Simulation summary

Calculations on MoAg [Cmmm] (+1.2% biaxial strain in the (010) plane) with PW91 (remark: doubtful: it relaxed to a cell whose proportions differ from the given one's by over 8%) yield a density of states within about 0.2 eV of the Fermi level of 0.715 states/eV per atom, a mean Fermi velocity of 5.253 10⁵ m/s, an energy relative to the unstrained cell of 2.287 meV/atom and a mean in-plane stress, positive in tension of 1.843 GPa.
Calculations on CsCl-type RhIn [Pm-3m] with SCAN yield a density of states within about 0.2 eV of the Fermi level of 0.516 states/eV per atom and a mean Fermi velocity of 3.944 10⁵ m/s.
With GGA-PBEsol, we obtain for tetragonal C2NbW [No. 123] a density of states within about 0.2 eV of the Fermi level of 0.402 states/eV per atom, a mean Fermi velocity of 8.158 10⁵ m/s, a shear modulus (Hill average) of 205.7 GPa, a Young's modulus (Hill average) of 517.5 GPa, an elastic constant C11 of 599.0 GPa and an elastic constant C12 of 312.3 GPa.
Calculations on hexagonal Cl2NbP2W [No. 187] with rev-vdW-DF2 yield a density of states within about 0.2 eV of the Fermi level of 0.548 states/eV per atom.